DFT results

- ZnSiN2 (I-42d): DFT-r2SCAN shear elastic modulus 128 GPa, Young's modulus 321 GPa
- MnTi10HfB24 (Cmmm): DFT-r2SCAN shear elastic modulus 253 GPa, Young's modulus 568 GPa
- GdMo5O8 (P21/c): r²SCAN+U shear elastic modulus 57 GPa, Young's modulus 146 GPa
- SnRhNa2O6 (P21/c): DFT-r2SCAN shear elastic modulus 78 GPa, Young's modulus 196 GPa